Calculated properties

When Al4Sc5La [P4/mmm, #123] is calculated with PET-OMAD-S (machine-learned potential), the shear modulus (Hill average) is 30.27 GPa, the Young's modulus (Hill average) is 78.00 GPa, the elastic constant C11 is 84.51 GPa, the elastic constant C12 is 44.39 GPa, the elastic constant C13 is 55.23 GPa and the elastic constant C33 is 74.72 GPa. When In4Al4As5PSb2 [P1] is calculated with SevenNet-l3i5+D3(BJ) (machine-learned potential), the shear modulus (Hill average) is 22.78 GPa, the Young's modulus (Hill average) is 60.50 GPa, the highest zone-centre vibration of the computed cell is 413.6 cm⁻¹, the energy of mixing from In2Al2P3Sb and In2Al2As3Sb in the Cm structure is -1.357 meV/atom, the Poisson's ratio (Hill average) is 0.328 and the Vickers hardness (empirical estimate) is 3.440 GPa. When LuRa2SbO6 [Fm-3m, #225] is calculated with PET-MAD-S 1.6 (machine-learned potential), the shear modulus (Hill average) is 85.83 GPa, the Young's modulus (Hill average) is 208.2 GPa, the elastic constant C11 is 244.3 GPa, the elastic constant C12 is 58.94 GPa, the elastic constant C44 is 81.54 GPa and the Poisson's ratio (Hill average) is 0.213. When HfZr2Ru3 [P-3m1] is calculated with PET-MAD-S 1.6 (machine-learned potential), the shear modulus (Hill average) is 64.30 GPa, the Young's modulus (Hill average) is 165.6 GPa, the elastic constant C11 is 210.7 GPa, the elastic constant C12 is 79.08 GPa, the elastic constant C13 is 99.11 GPa and the elastic constant C33 is 193.4 GPa. We ran DFT (r2SCAN) on PdK2H6 [Fm-3m, #225] and found that its shear modulus (Hill average) is 9.69 GPa, its Young's modulus (Hill average) is 24.48 GPa, its elastic constant C11 is 29.55 GPa, its elastic constant C12 is 11.04 GPa, its elastic constant C44 is 9.99 GPa and its Poisson's ratio (Hill average) is 0.263. We ran MACE-MPA-0 (machine-learned potential) on Ga2Fe3 [R-3m, #166] and found that its shear modulus (Hill average) is 48.69 GPa, its Young's modulus (Hill average) is 127.8 GPa, its elastic constant C11 is 202.8 GPa, its elastic constant C12 is 105.4 GPa, its elastic constant C13 is 50.60 GPa and its elastic constant C33 is 208.4 GPa. We ran Stillinger-Weber (force field) on Hg3CdS2TeSe [Amm2, #38] and found that its shear modulus (Hill average) is 21.53 GPa, its Young's modulus (Hill average) is 57.14 GPa, its highest zone-centre vibration of the computed cell is 342.9 cm⁻¹, its energy of mixing from CdHg3S2Te2 and CdHg3S2Se2 in the Amm2 structure is 17.26 meV/atom, its Poisson's ratio (Hill average) is 0.327 and its longitudinal speed of sound in a polycrystal is 3.374 km/s. When Sn5GeN8 [R-3m, #166] is calculated with PET-MAD-S 1.6 (machine-learned potential), the shear modulus (Hill average) is 106.7 GPa, the Young's modulus (Hill average) is 269.3 GPa, the highest zone-centre vibration of the computed cell is 773.9 cm⁻¹, the energy of mixing from Ge3N4 and Sn3N4 in the Fd-3m structure is 37.26 meV/atom, the Poisson's ratio (Hill average) is 0.262 and the Vickers hardness (empirical estimate) is 16.11 GPa. When Ga2Rh2Sr [P4/nmm, #129] is calculated with MACE-MPA-0 (machine-learned potential), the shear modulus (Hill average) is 26.98 GPa, the Young's modulus (Hill average) is 72.91 GPa, the elastic constant C11 is 118.5 GPa, the elastic constant C12 is 52.20 GPa, the elastic constant C13 is 71.73 GPa and the elastic constant C33 is 107.8 GPa. We ran PET-OMat-S (machine-learned potential) on Ni4Co4Pt5Fe3Pd4 [I4mm, #107] and found that its shear modulus (Hill average) is 70.92 GPa, its Young's modulus (Hill average) is 188.3 GPa, its highest zone-centre vibration of the computed cell is 232.8 cm⁻¹, its energy of mixing from PdFe2CoNi and PdPt2CoNi in the P4mm structure is -12.04 meV/atom, its Poisson's ratio (Hill average) is 0.328 and its longitudinal speed of sound in a polycrystal is 4.640 km/s. We ran DFT-PBEsol on Ga7As5Sb2 [R3m, #160] and found that its shear modulus (Hill average) is 36.50 GPa, its Young's modulus (Hill average) is 91.61 GPa, its elastic constant C11 is 115.0 GPa, its elastic constant C12 is 39.47 GPa and its elastic constant C13 is 31.05 GPa. When Li2CuTaTe4 [P-42m] is calculated with DFT (r2SCAN), the shear modulus (Hill average) is 6.60 GPa, the Young's modulus (Hill average) is 16.79 GPa, the elastic constant C11 is 24.43 GPa, the elastic constant C12 is 2.26 GPa, the elastic constant C13 is 5.02 GPa and the elastic constant C33 is 41.27 GPa.